Calculated properties

crystal, symmetry, theory, density of states within about 0.2 eV of the Fermi level [states/eV per atom]
ordered Hf₀.₈Ti₀.₂C, "Immm, orthorhombic", LDA, 0.145